DFT results

When K2MnF5 in P4/mmm, #123 is calculated with DFT (r2SCAN) (remark: not the ground state), the largest spin moment on one atom is 3.725 μB.
When a neutral missing palladium atom in a sheet of Pd2Se3 (20 atoms per supercell) is calculated with HLE16, the largest spin moment on one atom is 0.323 μB.
When a neutral Ge vacancy (site 2 of 2) in 4H-GeC in P63mc (32-atom cell) is calculated with DFT (r2SCAN), the largest spin moment on one atom is 0.437 μB.
When Mn2GeO4(010) in Pbam, #55 (t_film = 9.3 Å) is calculated with DFT (r2SCAN) (remark: not the ground state; doubtful: the result may have an error that comes from the set-up or the analysis), the largest spin moment on one atom is 4.325 μB.
When GdNbO4(101) in I41/a, #88 (t_film = 14.2 Å) is calculated with DFT-PBEsol, the largest spin moment on one atom is 6.881 μB.
We ran DFT (r2SCAN) on Fr4IrO4 in C2/m, #12 (remark: not the ground state) and found that its largest spin moment on one atom is 1.674 μB.
When LiFeSn2O6 in C2/c is calculated with TASK (remark: not the ground state), the largest spin moment on one atom is 4.210 μB.
We ran HISS on VPd3Te8 in C2/m, #12 (remark: not the ground state) and found that its largest spin moment on one atom is 2.589 μB.
We ran revTPSS on MnBeTe2 in Cm (remark: not the ground state) and found that its largest spin moment on one atom is 4.311 μB.
We ran TASK on ErH3O3 in P63/m, #176 (remark: not the ground state) and found that its largest spin moment on one atom is 2.887 μB.
We ran DFT-PBEsol on Cs2InCrI6(110) in Fm-3m, #225 (t_film = 16.6 Å) (remark: not the ground state) and found that its largest spin moment on one atom is 3.107 μB.
We ran DFT-PBEsol on the (001) surface of Cs2PuO2Cl4 in C2/m (5.9 Å film) (remark: doubtful: the run may have ended in a false, metastable or unconverged electronic or spin state) and found that its largest spin moment on one atom is 1.668 μB.